When the (102) surface of MnFeSi2 in P21 is calculated with r2SCAN, the surface energy per unit area is 1.86 J m⁻². We ran r2SCAN on the IrRh4Zr (311) surface in F-43m and found that its surface energy per unit area is 1.54 J m⁻². When the AlCrV (11-20) surface in P3m1 is calculated with r2SCAN, the surface energy per unit area is 1.99 J m⁻². When the (100) surface of Cs2AuBi in Cmcm is calculated with r2SCAN, the surface energy per unit area is 0.14 J m⁻².